Calculated properties

- InGaZnO4 in P2/m, interstitial F, Ga and Zn ordered in rows, charge +2, spin 3/2, about Cs symmetry, nucleus: F with 1 Ga at 1.92 Å and 2 Zn at 1.99 to 2.00 Å, part of the defect, 4.45 Å from the atom with the most spin: HSE06 atomic spin population (Voronoi partitioning) 0.035 electrons, PAW-sphere s spin population of the atom 0.001 electrons, p-projected spin magnetization within the atom's PAW sphere 0.035 electrons
- niobium carbide (NbC) in Fm-3m, #225, copper diffusing by the vacancy mechanism, on the C sublattice, in a pair with one C vacancy: PBEsol on r2SCAN geometries (remark: not checked against measurements; the ideal crystal is unstable in this method) vacancy–solute binding energy, positive for attraction -0.05 eV
- vacant O site near the interface of (001)-oriented monoclinic HfO2 on amorphous SiO2, 0.8 Å into the monoclinic HfO2 from interface 2, at a site bonded to 2 Hf, Fermi level at the VBM of monoclinic HfO2, against O2 molecules: HSE06 (remark: one site in one model; a lower electronic state wasn't relaxed; not checked against measurements) formation energy for a defect charge of -2 17.73 eV
- Mg in place of one Si atom 0.6 Å below the Co/Si-terminated CoSi(100) surface: rev-vdW-DF2 Mg z-coordinate relative to the top atoms of the clean slab (positive towards vacuum) -0.29 Å, off-center displacement of Mg 0.37 Å, r(Mg–nearest Co) 2.41 Å, r(Mg–nearest Si) 2.67 Å, net charge on magnesium (Bader partitioning) 1.45 e, maximum relaxation distance of any host atom 0.28 Å
- OH⁻-mediated Y–O bond cleavage in the Y(OH)2(H2O)-OSi(OH)3 cluster model of yttrium silicate in aqueous solution, 3 additional explicit water molecules, 1 M etchant, hydrolysis: PBE0-D3(BJ)/SMD//B3LYP-D4 (remark: this method missed its lab check; includes the metal's uptake of water; the metal may hold too few waters; forms with a further bridge, which can be much lower, were left out) ΔG of the reactant complex vs. separated reactants (25 °C) -47.4 kJ/mol, G(TS) − ΣG(isolated reactants) for Y–O bond cleavage at 25 °C -22.9 kJ/mol, G(product complex) − G(separated reactants) at 25 °C -27.2 kJ/mol
- cleavage of the Si–N bond in the silicon nitride model cluster Si(NH2)2F-NHSiH3 by aqueous HF2⁻ in the presence of NH4⁺, 3 additional explicit water molecules, 1 M preassociated etchant, associative pathway: ωB97M-V/SMD//B3LYP-D4 (remark: this method missed its lab check; the change with temperature is unreliable; probably overstates the barrier, as another protonated group would leave first; another path, with a much lower barrier, may be taken instead; ωB97M-V's Si-N barriers are far below those from measured etch rates) ΔG‡ at 80 °C (maximum rise in G from the reactants or any prior minimum) 57.7 kJ/mol, common logarithm of the transition-state theory (TST) rate per bond per second with 1 molar pre-associated etchant at 80 °C 4.3
- LaRu4P12 in Im-3, #204, r2SCAN-optimized geometry: r2SCAN + Boltzmann transport with a constant mean free path (remark: not checked against measurements) three-axis average of the transverse orbital MR at a field-mean free path product of 100 T nm 0.92 %, three-axis average of the transverse orbital MR at a field-mean free path product of 1000 T nm 29 %, longitudinal orbital MR (three-axis average, field × mean free path = 100 T nm) 0.49 %, longitudinal orbital MR (three-axis average, field × mean free path = 1000 T nm) 15 %
- gas-phase reaction MoOF4 → MoF4 + O: a collision-limit estimate on PBE0-D3(BJ) with Lindemann falloff (remark: not checked against measurements) log10 of the upper limit to the rate constant in s⁻¹ at 300 °C in 100 Pa of N2 -31.7
- beta-silicon nitride in P6_3/m, #176, magnesium-hydrogen pair (Mg_Si–H_i), C1 geometry, q = -1: HSE06 at r2SCAN's lattice (remark: further local modes may be missing) d(H–N) at the defect 1.041 Å, H...N separation between the hydrogen of the defect and the closest acceptor it points towards 1.734 Å
- overlayer of CHC on Si-terminated NiSi2(111), lateral cell area: 1.15 nm²: r2SCAN+rVV10//rev-vdW-DF2 (remark: not checked against measurements; the surface itself rearranges) average formation energy per adsorbate at a coverage of 6.1 nm⁻², relative to gas-phase CH4 and H2 3.83 eV, average formation energy per adsorbate at a coverage of 7.8 nm⁻², relative to gas-phase CH4 and H2 3.90 eV, average formation energy per adsorbate at a coverage of 8.7 nm⁻², relative to gas-phase CH4 and H2 3.95 eV, average formation energy per adsorbate at a coverage of 13.0 nm⁻², relative to gas-phase CH4 and H2 4.25 eV
- LuNi2Al3 in P6/mmm, #191, r2SCAN-optimized geometry: HSE06 (ρ₀λ)_a, constant mean free path 18.7 ×10⁻¹⁶ Ω m², c-axis ρ₀λ figure of merit in the constant-mean-free-path approximation 14.3 ×10⁻¹⁶ Ω m², ρλ (constant λ, from direction-averaged σ) 17.0 ×10⁻¹⁶ Ω m²
- Ti2AlC in P6_3/mmc, #194, B at a vacancy trap on the Ti sublattice, relative to the defect-free crystal, B adjacent to 3 C, B2H6 as B source and H2 as by-product, pure Ti as reservoir for the removed Ti: PBEsol on rescaled r2SCAN geometries (remark: not checked against measurements) solution energy without ZPE correction 3.89 eV, energy of solution corrected for zero-point vibrations using r2SCAN frequencies 3.57 eV
- Ru in P63/mmc, N trapped at a vacancy, N next to 3 Ru, including the vacancy's formation, N taken from N2 gas: PBEsol on rescaled r2SCAN geometries (remark: not checked against measurements) solution energy without ZPE correction 3.34 eV, energy of solution corrected for zero-point vibrations using r2SCAN frequencies 3.36 eV
- S substituting for Al at the Σ5 (210)[001] symmetric tilt grain boundary in L12 Al3Sc, 0.89 solute atoms per nm²: PBEsol (remark: not checked against measurements) segregation energy from the same sort of site in bulk Al3Sc (negative if bound) at the most stable site -1.22 eV
- amorphous In-Zn oxide (In:Zn = 2:1), O atom (bonded to 3 In and 1 Zn; to 2 In and 1 Zn without the defect; 2.97 Å from the defect) at an O vacancy holding one H (charge -1; as H on metal; the missing O was bonded to 3 In; nearest metals In at 1.5 Å, In at 2.1 Å, In at 2.4 Å, Zn at 2.4 Å and In at 3.6 Å): HSE06 on r2SCAN geometries (remark: such values missed their lab check; a learned potential made the glass; it may ionize in a larger cell; metals trap two of the electrons, and in HSE06 such forms are almost never as stable as charge +1; includes a lasting rearrangement of the glass) electric quadrupole coupling constant C_Q of the O-17 nucleus -1.55 MHz
- amorphous In-Ga oxide (In:Ga = 3:1), Ga atom (bonded to 4 O at 1.80 to 1.90 Å), defect-free, quenched sample 3: r2SCAN with semicore states (remark: such values missed their lab check; a learned potential made the glass) gallium-71 quadrupolar coupling C_Q 22.2 MHz